formula  symmetry  theory  result
CuSiAsS  R3m, #160  r2SCAN  nearest neighbours (Si–S) 2.10 Å; nearest neighbours (Cu–S) 2.27 Å; nearest neighbours (Cu–As) 2.39 Å
TaSe2  P-6m2, #187  r²SCAN+rVV10  nearest neighbours (Ta–Se) 2.60 Å
MgSc2Te4  Fd-3m  r²SCAN+rVV10  nearest neighbours (Mg–Te) 2.76 Å; nearest neighbours (Sc–Te) 2.93 Å
Ti3Sn7O20  Cmmm  r2SCAN  nearest neighbours (Ti–O) 1.97 Å; nearest neighbours (Sn–O) 2.04 Å